DFT results

cubic perovskite strontium ferrate(IV), spins ferromagnetic | PBE | N(E) within ~0.4 eV of EF 0.218 states/eV per atom | near-EF spin polarization -25.23 % | largest local spin magnetic moment μ_spin 2.709 μB [expt.: SrFeO3 (perovskite, Pm-3m): ordered moment 2.7 μB (for Fe, 77 K, helical spin structure)]
tin zinc selenide SnZnSe2 (P3m1, no. 156) | PBE | hole effective mass (harmonic mean over directions) 0.358 m_e
GaAlSb2 (P3m1), at 20 GPa | PBE+D3 | calculated bandgap energy 0.4 eV
In5NP3As (Imm2, no. 44) | GFN1-xTB (tight binding) | atomic volume 25 Å^3/atom
WPI, sheet | PBE | lattice parameter along the a axis 3.443 Å | avg. NN distance rNN 2.574 Å | thickness excluding van der Waals radii 3.465 Å | shortest center-to-vertex distance in the W coordination polyhedron 2.423 Å | d_max from W to its first coordination shell 2.423 Å
SnGe2Si3N8 (C2), -2.4% biaxial strain in the (001) plane | PET-OMat-S (machine-learned potential) | atomic volume 11 Å^3/atom
Ge2InBiTe5 (P3m1, no. 156) | PBE | N(E) within ~0.2 eV of EF 0.313 states/eV per atom
strontium hafnium titanium oxide Sr3HfTiO7 (I4mm, no. 107), -2.4% biaxial strain in the (001) plane | LDA | calculated min. direct gap 2.045 eV